First-principles data

formula & symmetry & case & method & ionization energy [eV] \\
\hline
(110)-oriented SnGe$_2$Se$_2$Te surface & Cmc2$_1$, no. 36 & film 5.7 angstroms in thickness & HSEsol & 4.76 \\
(010)-oriented ordered CuTe$_{0.5}$Se$_{1.5}$ surface & Cc, no. 9 & film 11.4 angstroms in thickness & HSE06 & 5.23 \\